At the PBEsol level, FeRhCoSi (No. 216) (-1% uniaxial strain along [001]) shows a softest optical mode frequency at q = 0 (negative if unstable) of 134.9 cm^-1. At the HSE06 level, Ta$_2$Si (No. 140) (-1.5% biaxial strain in the (001) plane) shows a softest optical mode frequency at q = 0 (negative if unstable) of 78.14 cm^-1. At the r2SCAN level, Ru$_2$CuPtO$_8$ (No. 71) shows a softest optical mode frequency at q = 0 (negative if unstable) of 62.49 cm^-1. According to Stillinger-Weber (force field), Cd$_2$STe (No. 160) has a softest optical mode frequency at q = 0 (negative if unstable) of 42.85 cm^-1. According to HISS, Na$_2$CsNbO$_4$ (No. 121) (-2% biaxial strain in the (001) plane) has a softest optical mode frequency at q = 0 (negative if unstable) of 91.01 cm^-1. At the optB88-vdW level, HgGeSb$_2$ (No. 166) (on the lattice of InGeSb2) shows a softest optical mode frequency at q = 0 (negative if unstable) of 64.33 cm^-1. According to r2SCAN, Fr$_2$ZnH$_4$ (No. 139) has a softest optical mode frequency at q = 0 (negative if unstable) of -535.9 cm^-1, an average ε$_∞$ of 4.489 and a direction-averaged n(0) of 2.119. At the r2SCAN level, B$_3$P$_2$Sb (No. 44) (at 6 GPa) shows a softest optical mode frequency at q = 0 (negative if unstable) of 183.6 cm^-1, an isotropic average of the lattice thermal conductivity tensor at 300 K of 175.7 W m⁻¹ K⁻¹ and a directionally averaged lattice thermal conductivity at 300 K without isotope scattering of 197.7 W m⁻¹ K⁻¹. At the HSE06 level, HfTaPt$_4$ (No. 47) shows a softest optical mode frequency at q = 0 (negative if unstable) of 75.18 cm^-1. At the PET-OMat-S (machine-learned potential) level, BeZn$_3$STe$_3$ (No. 160) shows a softest optical mode frequency at q = 0 (negative if unstable) of 57.51 cm^-1. According to HISS, Hf$_2$NbBi (No. 123) has a softest optical mode frequency at q = 0 (negative if unstable) of 96.46 cm^-1. According to rVV10, V$_2$S$_5$ (No. 11) (-0.5% biaxial strain in the (001) plane) has a softest optical mode frequency at q = 0 (negative if unstable) of 67.96 cm^-1.